First-principles data

When hydrogen interstitial defect in a-In-Ge-O, In/Ge = 5/1 (avg. over sites) is calculated with HISS + transition-state theory with r2SCAN prefactors (remark: a learned potential made the glass; not checked against measurements), the log10 of the intersite proton jump rate in Hz at 100 °C, lowest-barrier hop between O sites, charge state +1 is 4.2 and the log10 of the intersite proton jump rate in Hz at 250 °C, lowest-barrier hop between O sites, charge state +1 is 6.6.
We ran HSE06 + transition-state theory with r2SCAN prefactors on interstitial H in amorphous In-Ga-Zn oxide (In:Ga:Zn = 2:1:2) (mean over sites) (remark: a learned potential made the glass; not checked against measurements; in r2SCAN it would probably ionise first at some sites) and found that its common logarithm of the jump frequency in s⁻¹ for the lowest-barrier H migration step among metal cations, charge state -1, at 100 °C is 2.3 and its common logarithm of the jump frequency in s⁻¹ for the lowest-barrier H migration step among metal cations, charge state -1, at 250 °C is 5.4.